crystal  space group  case  theory  remark  result
NbHfTaC3  Imm2, No. 44  -  GGA-PBEsol  -  polycrystalline longitudinal sound velocity 7.093 km/s; transverse wave speed cT in a polycrystalline solid 4.307 km/s; elastic Debye temperature θD 630.6 K
PtPd2  P-3m1, No. 164  +3% (0001) biaxial strain, out-of-plane dimension fixed  HSE  -  lowest ω_opt(Γ) (< 0 if imaginary) 70.70 cm⁻¹
Cd2SnGeP4  I-4  -  revPBE0  -  calculated minimum direct band gap 2.083 eV
TaFeCoPb  F-43m, No. 216  -  r²SCAN  -  volume per atom 15.0 Å^3/atom
double perovskite strontium aluminum tantalate  -  (110) in-plane biaxial strain of +2%  r²SCAN  -  lowest ω_opt(Γ) (< 0 if imaginary) 34.43 cm⁻¹; ⟨ε∞⟩ 4.012; mean long-wavelength refractive index 2.003
ZrAsP  P4/nmm, No. 129  -  r²SCAN  -  ρ × λ parallel to the c axis 75.26 10⁻¹⁶ Ω m²
FePb2  Fmmm, No. 69  -  GGA-PBEsol  -  calculated band-gap energy 0.00 eV
Sc2SiTe  R-3m, No. 166  (10-10) in-plane biaxial strain of +1%  AM05  -  volume per atom 22.5 Å^3/atom
MgCdGe2As4  I-4, No. 82  -  HSE  -  calculated minimum direct band gap 1.025 eV
Ti3MoCo2  P4/mmm, No. 123  -  HSE  -  DOS near EF (about ±0.4 eV) 0.569 states/eV per atom
InAu2Bi  Pm  -  MACE-MPA-0 (machine-learned potential)  doubtful: it relaxed to a cell whose proportions differ from the given one's by over 8%  bulk modulus K 64 GPa
W2Pt  I4/mcm, No. 140  -  GGA-PBEsol  -  lowest ω_opt(Γ) (< 0 if imaginary) 70.81 cm⁻¹
YPSe4  P-1, No. 2  at 0.5 GPa  HSE06+D3  -  length of lattice vector a 6.654 angstrom; lattice parameter b 6.830 angstrom; unit-cell edge length c 7.160 angstrom; theoretical density 4.493 g/cc; average nearest-neighbour interatomic distance 2.295 angstrom; shortest P–X distance (X in the first shell) 2.153 angstrom
RbHS  I4/m  on the lattice of CsHS  LDA  -  calculated minimum direct band gap 2.978 eV
Pd5Ag2Cu  I4/mmm, No. 139  -  EAM (force field)  -  volume per atom 14.9 Å^3/atom
TaTiSi  Fmmm  -  PET-OMat-S (machine-learned potential)  -  lowest ω_opt(Γ) (< 0 if imaginary) 104.5 cm⁻¹